First-principles data

Compound	Space group	Method	Result
Sr3SeS2	P-3m1	r2SCAN+rVV10	rms displacement along one axis at 0 K (Sr) 0.042 Å; rms displacement along one axis at 0 K (Se) 0.043 Å; rms displacement along one axis at 0 K (S) 0.054 Å
monoclinic La2TiVO6 (lanthanum titanium vanadium oxide)	P21/c	r2SCAN+U	rms displacement along one axis at 0 K (La) 0.034 Å; rms displacement along one axis at 0 K (Ti) 0.037 Å; rms displacement along one axis at 0 K (V) 0.037 Å; rms displacement along one axis at 0 K (O) 0.058 Å